Calculations on MnTiSb2O8 (Cmmm) with r²SCAN+U yield an occupation n_3d per Mn atom of 5.1, an occupied Mn 3d band centre relative to the VBM of -2.27 eV, an occupation n_3d per Ti atom of 1.9, an occupied Ti 3d band centre relative to the VBM of -4.90 eV, an occupation n_5s per Sb atom of 0.7 and an occupied Sb 5s band centre relative to the VBM of -9.91 eV.